Al2TeSe (R3m) by MACE-MPA-0+D3(BJ) (machine-learned potential) -> ΔH_f -0.5 eV/atom